When the reaction F(g) → F(surface) on Rh(111) + 5.4 F/nm² (adsorbed on the bare surface) (0.75 nm² slab cell) is calculated with r2SCAN+rVV10 (remark: this method missed its lab check; r2SCAN+rVV10's magnetism here may be an artefact), the mean reaction energy between zero coverage and this coverage is -3.67 eV.

We ran RPBE//r2SCAN+rVV10 on the reaction H(g) → H(surface) on 4H-SiC(000-1) slab whose top C atoms each carry one H, after adsorbing 12.2 H per nm² (0.98 nm² slab cell) (remark: r2SCAN+rVV10 missed its lab check on metals; a rebuilt layer, which a real surface needn't reach; on the hexagonally stacked one of this polytype's two terraces) and found that its mean reaction energy between zero coverage and this coverage is -2.11 eV.

We ran r2SCAN+rVV10 on the reaction 1/2 Cl2(g) → Cl(surface) on Ru(10-10) + 2.2 Cl/nm² (adsorbed on the bare surface) (0.92 nm² slab cell) (remark: this method missed its lab check; its electronic state is in doubt; r2SCAN+rVV10's magnetism here may be an artefact) and found that its mean reaction energy between zero coverage and this coverage is -2.83 eV and its mean ΔE_rxn from 1.1 nm⁻² up to this coverage is -2.85 eV.

We ran rev-vdW-DF2//r2SCAN+rVV10 on the reaction H(g) → H(surface) on H/c-TaN(100) (cubic phase) with 20.8 H atoms nm⁻² adsorbed on the originally clean surface (0.77 nm² slab cell) (remark: not checked against measurements; a rebuilt layer, which a real surface needn't reach; r2SCAN+rVV10's magnetism here may be an artefact; the slab may be too thin; the starting surface has a lower form) and found that its mean reaction energy between zero coverage and this coverage is -2.80 eV.

When the reaction F(g) → F(surface) on initially bare Pd(111), after adsorbing 7.6 F per nm² (0.79 nm² cell) is calculated with rev-vdW-DF2//r2SCAN+rVV10 (remark: r2SCAN+rVV10 missed its lab check; a rebuilt layer, which a real surface needn't reach; its electronic state is in doubt; r2SCAN+rVV10's magnetism here may be an artefact), the mean reaction energy between zero coverage and this coverage is -3.24 eV.

When the reaction Br(g) → Br(surface) on initially bare InP(110), after adsorbing 10.9 Br per nm² (1.47 nm² cell) is calculated with rev-vdW-DF2//r2SCAN+rVV10 (remark: r2SCAN+rVV10 missed its lab check on metals; a rebuilt layer, which a real surface needn't reach), the mean reaction energy between zero coverage and this coverage is -2.54 eV.

We ran HSE06//r2SCAN+rVV10 on the reaction H(g) → H(surface) on clean GaAs(110) surface after uptake of 8.9 H atoms/nm² (1.35 nm² slab cell) (remark: r2SCAN+rVV10 missed its lab check on metals) and found that its mean reaction energy between zero coverage and this coverage is -2.42 eV.

When the reaction O(surface) + Cl2(g) → 2 Cl(surface) + 1/2 O2(g) on initially clean amorphous Al2O3 with 5.4 O atoms per nm² each replaced by 2 Cl (1.11 nm² slab cell) is calculated with RPBE//r2SCAN+rVV10 (remark: not checked against measurements; a rebuilt layer, which a real surface needn't reach; one patch of a glass that a learned potential made), the mean reaction energy between zero coverage and this coverage is 0.04 eV.

When the reaction O(surface) + H2S(g) → S(surface) + H2O(g) on initially bare α-quartz SiO2(0001), closed by siloxane bridges, after replacing 1.4 O per nm² by S (1.44 nm² slab cell) is calculated with rev-vdW-DF2//r2SCAN+rVV10 (remark: not checked against measurements), the mean reaction energy between zero coverage and this coverage is 1.55 eV and the mean ΔE_rxn from 0.7 nm⁻² up to this coverage is 1.54 eV.

We ran HSE06//r2SCAN+rVV10 on the reaction O(surface) + H2S(g) → S(surface) + H2O(g) on initially bare rutile SnO2(110), after replacing 0.8 O per nm² by S (1.29 nm² slab cell) (remark: not checked against measurements; sensitive to the slab's thickness) and found that its mean reaction energy between zero coverage and this coverage is -0.76 eV.

We ran RPBE//r2SCAN+rVV10 on the reaction HF(g) → HF(surface, split or whole) on structurally rearranged, initially clean (001) face of monoclinic ZrO2 that has adsorbed 2.8 HF molecules per square nanometer (1.07 nm² slab cell) (remark: not checked against measurements; a rebuilt layer, which a real surface needn't reach) and found that its mean reaction energy between zero coverage and this coverage is -1.61 eV and its mean ΔE_rxn from 0.9 nm⁻² up to this coverage is -1.41 eV.

We ran r2SCAN+rVV10 on the reaction 1/2 F2(g) → F(surface) on Si(111):F with one F on every top-layer Si atom, plus 6.9 adsorbed F per nm² (1.15 nm² slab cell) (remark: this method missed its lab check on metals; a rebuilt layer, which a real surface needn't reach) and found that its mean reaction energy between zero coverage and this coverage is -3.96 eV and its mean ΔE_rxn from 5.2 nm⁻² up to this coverage is -4.07 eV.

When the reaction H(surface) + 1/2 F2(g) → F(surface) + 1/2 H2(g) on (2×1) Ge(100) with H on every dimer atom, one each, after 4.7 nm⁻² of the H is displaced by F (1.28 nm² slab cell) is calculated with HSE06//r2SCAN+rVV10 (remark: r2SCAN+rVV10 missed its lab check on metals), the mean reaction energy between zero coverage and this coverage is -3.03 eV.

We ran rev-vdW-DF2//r2SCAN+rVV10 on the reaction HI(g) → I(surface) + 1/2 H2(g) on Al(100) + 9.4 I/nm² (adsorbed on the bare surface) (1.27 nm² slab cell) (remark: r2SCAN+rVV10 missed its lab check; a rebuilt layer, which a real surface needn't reach) and found that its mean reaction energy between zero coverage and this coverage is -1.34 eV.

We ran RPBE//r2SCAN+rVV10 on the reaction 1/2 H2(g) → H(surface) on clean GaN(10-10) surface after uptake of 2.0 H atoms/nm² (0.99 nm² slab cell) (remark: not checked against measurements) and found that its mean reaction energy between zero coverage and this coverage is -0.78 eV.

When the reaction HI(g) → I(surface) + 1/2 H2(g) on Ir(100) + 6.8 I/nm² (adsorbed on the bare surface) (1.18 nm² slab cell) is calculated with RPBE//r2SCAN+rVV10 (remark: r2SCAN+rVV10 missed its lab check), the mean reaction energy between zero coverage and this coverage is -1.15 eV.